| compound | symmetry | case | functional | remark | result | lab value |
|---|---|---|---|---|---|---|
| Ga₂S₂Se | #166 | - | DFT (LDA) | - | formation energy -0.64 eV per atom | - |
| PbPd₆Bi | #38 | - | vdW-DF2 | doubtful: it includes the strain energy of another functional's geometry | energy relative to the P4/mmm order -0.151 meV/atom | - |
| Au | Fm-3m | -1.5% biaxial strain in the (111) plane | rSCAN | doubtful | energy relative to the unstrained cell 2.770 meV/atom | - |
| TaSiC₂ | #25 | - | rev-vdW-DF2 | - | volume 11.6 Å³ per atom | - |
| Mn₃Si | #194 | - | DFT-HSE06 | not the ground state | density of states within about 0.2 eV of the Fermi level 0.289 states/eV per atom; spin polarisation near the Fermi level -5.27 %; largest spin moment on one atom 3.281 μB | Mn3Si (Heusler type, Fm-3m): ordered moment 0.2 μB (for Mn, Mn II site, approximate) |
| LiZnCdGaSe4 | I-4 | +2.25% biaxial strain in the (110) plane, other dimensions held | DFT-PBEsol | - | hole mass (harmonic mean over directions) 0.343 m_e; energy relative to the unstrained cell 7.782 meV/atom; mean in-plane stress, positive in tension 2.235 GPa | - |
| LaAg₂Cd₂ | #139 | constrained to the LaAg₂Sn₂ lattice | SG4 | - | density of states within about 0.2 eV of the Fermi level 0.739 states/eV per atom | - |
| LiCoCl₃ | #36 | ferromagnetically ordered | PBE0 | - | magnetic moment 0.60 μB per atom | - |
| TaAg₂Al₂Ge | #139 | - | MS0 | - | density of states within about 0.4 eV of the Fermi level 0.370 states/eV per atom | - |
| Ir₄HgIn₃ | #123 | - | SCAN+rVV10 | - | density of states within about 0.2 eV of the Fermi level 0.229 states/eV per atom | - |
| W6Cu7 | R-3m | +2% uniaxial strain along [1-100] | DFT-PBEsol | - | volume 13.1 Å³ per atom | - |
| Sr₂ZrTiO₆ | #225 | - | DFT-HSE06 | - | calculated smallest direct gap 3.991 eV | - |
| Ba₂MgCdAs₄ | #119 | - | mBEEF | - | volume 27.1 Å³ per atom | - |
| ordered CaS₀.₂₅Se₀.₇₅ | #65 | - | DFT-r2SCAN | - | bulk modulus 54 GPa | - |
| W3NbSe8 | P-6m2 | - | GFN1-xTB (tight binding) | - | calculated band gap 0.00 eV | - |
| Co3Mo3Pt2 | Pmm2 | - | MACE-MPA-0 (machine-learned potential) | - | volume 13.8 Å³ per atom | - |